According to PBEsol, Al diffusion along the Σ5 (310)[001] symmetric tilt grain boundary in fcc Ir (remark: the same calculation in r2SCAN missed its lab check) has an E_seg relative to the most stable bulk Ir site (negative = bound) of -0.23 eV.